## MnFe₄B₂P (I4/mcm), -4.5% biaxial strain in the (100) plane
CHGNet 0.3.0 (machine-learned potential) results
strain energy: 15.87 meV atom⁻¹
mean biaxial stress (tension positive): -5.772 GPa

## CuAlCr₄S₈ (F4̄3m), +0.5% biaxial strain in the (111) plane
MACE-MPA-0 (machine-learned potential) results
strain energy: 0.460 meV atom⁻¹
mean biaxial stress (tension positive): 0.831 GPa

## RbKH₄N₂ (Pm), -0.75% uniaxial strain along [100]
PET-OMAD-S (machine-learned potential) results
strain energy: 0.053 meV atom⁻¹
stress along the uniaxial loading direction (positive for tension): -0.166 GPa

## Sn₇Ge (P4̄3m), -0.75% biaxial strain in the (110) plane
PET-OMAD-S (machine-learned potential) results
strain energy: 0.872 meV atom⁻¹
mean biaxial stress (tension positive): -0.551 GPa

## 2H-SnS2 (P-3m1), -2.4% biaxial strain in the (0001) plane
r2SCAN+D3(BJ) results
strain energy: 14.36 meV atom⁻¹
mean biaxial stress (tension positive): -4.333 GPa

## Ta (Im-3m), +1.5% biaxial strain in the (001) plane, other dimensions held
RPBE results
remark: doubtful
strain energy: 10.95 meV atom⁻¹

## B8N7P (Cm), -1.6% uniaxial strain along [100]
PET-MAD-S 1.6 (machine-learned potential) results
strain energy: 4.272 meV atom⁻¹
stress along the uniaxial loading direction (positive for tension): -13.27 GPa

## HfZr₂WF₁₂ (R3̄m), -0.75% uniaxial strain along [1-100]
PET-OMat-S (machine-learned potential) results
strain energy: -0.252 meV atom⁻¹
stress along the uniaxial loading direction (positive for tension): -0.006 GPa

## Mg₂SnSiAs₄ (I4̄), -2% biaxial strain in the (110) plane
DFT-HSE06 results
remark: doubtful: it includes the strain energy of another functional's geometry
strain energy: 6.534 meV atom⁻¹

## Ca₂VN₃ (C2/c), +2.25% biaxial strain in the (001) plane, other dimensions held
DFT-PBEsol results
strain energy: 9.612 meV atom⁻¹
mean biaxial stress (tension positive): 4.693 GPa

## Ti2CN (Pmm2), +2.4% biaxial strain in the (100) plane
PET-OMat-S (machine-learned potential) results
strain energy: 15.81 meV atom⁻¹
mean biaxial stress (tension positive): 9.494 GPa

## ferroelectric orthorhombic zirconium(IV) oxide, +1.6% uniaxial strain along [001], other dimensions held
rigid-ion Morse (force field) results
strain energy: 4.428 meV atom⁻¹
stress along the uniaxial loading direction (positive for tension): 7.718 GPa

## orthorhombic ZnSiN2 (Pna21), +6.75% shear strain between [010] and [001]
SevenNet-0 (machine-learned potential) results
strain energy: 15.31 meV atom⁻¹
shearing stress (τ): 6.862 GPa

## CuCoPtNi (Pmmm), +1.5% biaxial strain in the (100) plane
DFT-r2SCAN results
remark: doubtful: it includes the strain energy of another functional's geometry
strain energy: -16.43 meV atom⁻¹

## FeNi₂ (I4/mmm), +2.4% biaxial strain in the (001) plane
SevenNet-0 (machine-learned potential) results
strain energy: 3.682 meV atom⁻¹
mean biaxial stress (tension positive): 1.997 GPa

## SrMgSe₂ (R3̄m), -1.5% biaxial strain in the (0001) plane
DFT-PBEsol results
strain energy: 3.629 meV atom⁻¹
mean biaxial stress (tension positive): -1.559 GPa